Computed values

system of two uncharged Mg atoms in free space, lowest electronic state found, head-on collision, by centre-of-mass energy by scalar-relativistic LDA (remark: not checked against measurements) → apsis of the collision at 1 eV 2.327 Å, apsis of the collision at 3 eV 1.985 Å, apsis of the collision at 10 eV 1.474 Å, apsis of the collision at 30 eV 1.076 Å, apsis of the collision at 100 eV 0.793 Å, apsis of the collision at 300 eV 0.569 Å
one Kr atom on free-standing graphene with a ten-atom hole (two fused rings) whose 8 rim atoms each carry one H by r2SCAN+rVV10 → ZPE correction to the energy of the transition state for passing through, relative to the free gas 0.013 eV
bare GaP (110) surface, reaction InCl(g) → InCl* (adsorption of a growth species), 1.25 nm² cell by RPBE//r2SCAN+rVV10 (remark: not checked against measurements) → adsorption energy (negative if bound) -0.42 eV
an extra Ru atom in hydrogenated amorphous silicon nitride (SiN:H) with 20% H, charge 0, mean over cells by PBEsol on r2SCAN geometries (remark: not checked against measurements; the glass is a bond-switching model; a lower path may be missing; an electronic state is unsure) → migration barrier over 10 Å from the lowest-energy site 3.32 eV
rupture of the Si–F bond of the post-halogen-etch silicon model cluster Si(SiH3)3–F by NH3(aq), 3 further explicit waters, etchant at 1 mol/L, associative path by ωB97M-V/SMD//B3LYP-D4 (remark: this method missed its lab check) → Gibbs free energy of the reactant complex relative to the separated reactants at 25 °C 24.5 kJ/mol, G_rel of the 1st TS (forming Si–N bond, 25 °C, zero at separated reactants) 45.5 kJ/mol, free energy ΔG of the reaction intermediate referenced to infinitely separated reactants (adduct, 25 °C) 24.0 kJ/mol, free energy of the second transition state (Si–F bond breaking) relative to the isolated reactants at 25 °C 76.2 kJ/mol, Gibbs free energy of the product complex relative to the separated reactants at 25 °C 59.4 kJ/mol
Cu (Fm-3m), substitutional Al on the Cu site at the 1/2⟨110⟩ 60° dislocation, Burgers vector 1/2⟨110⟩, line along ⟨110⟩, glide plane (111), one defect per 7.6 Å of line by RPBE on PBEsol geometries (remark: the same calculation in r2SCAN missed its lab check) → defect–dislocation binding energy, positive for attraction 0.04 eV
Si(001)-(2×1):H surface, apart from the reacting sites, reaction C2H4(g) → C2H4* (addition to dangling bonds; one C atom bonds to each site) at the two atoms of one dimer (bare Ge and bare Ge), 2.36 nm² cell by transition-state theory on ωB97M-V//r2SCAN+rVV10 (remark: r2SCAN+rVV10 missed its lab check on barriers) → lg(r/s⁻¹) per free surface site, gas → TS, 1 Torr, 400 °C 2.5, lg(r/s⁻¹) per free surface site, gas → TS, 1 Torr, 600 °C 2.4, lg(r/s⁻¹) per free surface site, gas → TS, 1 Torr, 800 °C 2.4, lg(r/s⁻¹) per free surface site, gas → TS, 1 Torr, 1000 °C 2.4, base-10 logarithm of the rate constant (s⁻¹) at 400 °C, with the adsorbed state as the initial state 8.3, base-10 logarithm of the rate constant (s⁻¹) at 600 °C, with the adsorbed state as the initial state 9.2
electron-impact fragmentation of YCl3(PH3) gas into the cation YCl2(PH3)⁺ and the atomic anion Cl⁻ by PBE0-D3(BJ)//ωB97X-D3(BJ) (remark: not checked against measurements) → thermodynamic energy threshold E_thr at 0 K 7.68 eV